α-In2Se3 homobilayer (both tetrahedrally coordinated sides at the outer surfaces) switching from AbBcA BaCcB to AbBcA CbAaC by interlayer sliding, at 0.5 GPa vertical pressure, sites listed from the bottom up, capitals for anions by rev-vdW-DF2 (remark: not checked against measurements) -> C11 (2D, monolayer) 66.2 N/m, C12 (2D, monolayer) 25.6 N/m
R-type 2L-MoSe2 in a sliding-induced stacking transition from AbA BcB to AbA CaC, at 8 GPa vertical pressure, sites listed from the bottom up, capitals for anions by r2SCAN+rVV10 (remark: not checked against measurements) -> C11 (2D, monolayer) 121.0 N/m, C12 (2D, monolayer) 28.0 N/m
SnS2 bilayer with antiparallel layers shifting laterally from AbC AcB to AbC BaC stacking order, anion sites in capitals, lowest plane first, at a biaxial strain of -4% by LDA (remark: not checked against measurements) -> C11 (2D, monolayer) 103.8 N/m, C12 (2D, monolayer) 31.2 N/m
HfSe2 bilayer with antiparallel layers shifting laterally from AbC AcB to AbC BaC stacking order, at 4 GPa vertical pressure, sites listed from the bottom up, capitals for anions by LDA (remark: not checked against measurements) -> C11 (2D, monolayer) 75.6 N/m, C12 (2D, monolayer) 14.1 N/m
R-type 2L-MoS2 in a sliding-induced stacking transition from AbA BcB to AbA CaC, at 1 GPa vertical pressure, sites listed from the bottom up, capitals for anions by LDA (remark: not checked against measurements) -> C11 (2D, monolayer) 146.7 N/m, C12 (2D, monolayer) 33.5 N/m
R-stacked bilayer H-MoTe2 along the AbA BcB → AbA CaC sliding path, anion sites in capitals, lowest plane first, at a biaxial strain of -4% by LDA (remark: not checked against measurements) -> C11 (2D, monolayer) 135.0 N/m, C12 (2D, monolayer) 25.8 N/m
a parallel bilayer of WS2 sliding from AbA BcB to AbA CaC stacking, at -2% biaxial strain, sites lettered from the bottom, anions in capitals by LDA (remark: not checked against measurements) -> C11 (2D, monolayer) 183.9 N/m, C12 (2D, monolayer) 36.1 N/m